First-principles data

- otherwise clean Si(001)-2×1 with rebonded SB steps, reaction Cl* + H* → HCl(g) (recombinative desorption) at the two atoms of the upper terrace's last dimer (Ge-Cl and Ge-H), 4.73 nm² cell: r2SCAN+rVV10 (remark: a structure isn't fully relaxed; the saddle may be that of another motion; the steps were kept buckled, though a level form with spins is lower in some methods) TS distance between the Cl and H atoms that become bonded 1.29 Å, TS bond length of the Ge–H bond that is cleaved 3.61 Å, TS bond length of the Ge–Cl bond that is cleaved 2.92 Å, lower limit of the transition-state imaginary frequency 95 cm^-1